Simulation summary

ferroelectric orthorhombic (Pca2_1) Hf0.5Zr0.5O2(111) sandwiched between short-circuited Rh(111) electrodes, 6 cation planes thick, ordered alloy, fcc Rh strained to fit the film, abrupt single-domain model, polarization counted from cubic fluorite, with 1/2 O removed and 1/2 F added for each outermost cation at its top interface, polarized away from the top interface; RPBE on r2SCAN+rVV10 geometries (remark: not checked against measurements; includes any change in the interface's reconstruction); energy change from the stoichiometric interface (relative to O2 and F2 at 0 K, uncorrected): -0.36 eV per O replaced
bare monoclinic WO3(001), recoil ejection of O from the surface, kick along the outward normal to the O atom, which has 1 O-W bond to the surface and is outermost, 1.08 nm² cell at 0 K, one trajectory after a recoil of 8.301 eV; r2SCAN molecular dynamics; kinetic energy of O along the surface normal at t = 5.83 fs: 4.95 eV; kinetic energy of O along the surface normal at t = 14.12 fs: 2.21 eV; kinetic energy of O along the surface normal at t = 26.5 fs: 0.96 eV; kinetic energy of O along the surface normal at t = 43.75 fs: 0.52 eV
cubic AlP (F-43m), under (111)[11-2] shear, all other stress components relaxed; r²SCAN; strain energy at 1.4% shear strain: 0.5 meV/atom; strain energy at 3.5% shear strain: 3.2 meV/atom; strain energy at 7% shear strain: 12.2 meV/atom; strain energy at 10.5% shear strain: 26.5 meV/atom; strain energy at 14% shear strain: 45.3 meV/atom; strain energy at 17.5% shear strain: 68.0 meV/atom
α-cristobalite SiO2(101) with 4.9 single silanols per nm², reaction O-H* + Ge2H6 → O-GeH3* + GeH4 (first ligand exchange; GeH3 = germyl), 1.63 nm² cell; r2SCAN+rVV10 (remark: charges from the smooth valence density); q_Bader(reacting O) at the TS: -1.48 e; q_Bader(reacting H) at the TS: 0.62 e
cubic C (Fd-3m), substitutional Ga, charge +1, spin 1, about C3v symmetry, nucleus: Ga with 4 C at 1.76 to 1.82 Å, part of the defect, 1.82 Å from the atom with the most spin; PBEsol on HSE06 geometries (remark: probably depends on the cell's size; the isotropic part lacks core polarization); ⁶⁹Ga isotropic hyperfine coupling: -45.9 MHz; axial hyperfine coupling constant b of ⁶⁹Ga (with A∥ = a + 2b): -26.6 MHz
Mn segregated to the coincidence interface between Rh(111) and TiN(001), one solute per 1.00 nm² of interface, lattice-matched at 16:11 surface cells with a 4.3° twist, mismatch strain of 2.4% and -0.8% taken up by TiN; PBEsol (remark: the same calculation in r2SCAN missed its lab check; an idealized interface, with no sites tried inside the TiN); Rice-Wang ΔW_sep per solute, solute retained on the cleaved Rh surface (< 0 embrittling): 0.04 eV
SiCl2N(CH3)2(ads) → SiClN(CH3)2(ads) + Cl(ads) on HfSi(210) (Si termination, b < c < a setting); harmonic transition-state theory on RPBE//rev-vdW-DF2; log10 of the forward rate coefficient in s⁻¹ at 200 °C: 12.5; log10 of the forward rate coefficient in s⁻¹ at 300 °C: 12.5; log10 of the forward rate coefficient in s⁻¹ at 400 °C: 12.5; log10 of the reverse rate constant in s⁻¹ at 300 °C, per site at unit coverages: 7.2
gas-phase dissociation SbCl3(NMe3) → SbCl2(NMe3) + Cl; ωB97M-V//ωB97X-D3(BJ) (remark: not checked against measurements); 0 K bond dissociation energy: 3.48 eV